Computed values

Crystal, System, Method, Result
gaseous Sc(C5Me5)3, -, PBE0-D3(BJ), shortest centre–ligand Sc–C bond length 2.405 Å; longest Sc–C coordination distance at the Sc center 4.138 Å; q_IAO of the central Sc 1.29 e; Bader charge of the central Sc atom 1.81 e
gaseous [Sc(vinyl)3]2, -, PBE0-D3(BJ), shortest centre–ligand Sc–C bond length 2.146 Å; longest Sc–C coordination distance at the Sc center 2.443 Å; q_IAO of the central Sc 1.16 e; Bader charge of the central Sc atom 1.86 e; separation of the two central atoms 2.633 Å
gaseous Sc(MeCp)2⁺, "singlet, cation of: bis(methylcyclopentadienyl)scandium", ωB97X-D3(BJ), minimum Sc–C distance between central atom and ligand 2.375 Å; longest Sc–C distance from the central atom to a ligand 2.417 Å; MeCp-Sc-MeCp angle 145 degrees
gaseous Sc(EtCp)3, -, PBE0-D3(BJ), shortest centre–ligand Sc–C bond length 2.494 Å; longest Sc–C coordination distance at the Sc center 2.660 Å; q_IAO of the central Sc 1.32 e; Bader charge of the central Sc atom 1.82 e